| compound | system | method | net spin on the atom (in its Voronoi cell) [electrons] | net s spin on the atom (in its PAW sphere) [electrons] | net d spin on the atom (in its PAW sphere) [electrons] |
|---|---|---|---|---|---|
| m-HfO2 | defect pair of a lanthanum-for-hafnium substitution and the hydrogen interstitial, charge +1, spin 1/2, about C1 symmetry, nucleus: Hf with 7 O at 2.00 to 2.32 Å, 2.1 Å from the atom with the most spin | HSE06 | -0.013 | -0.001 | -0.013 |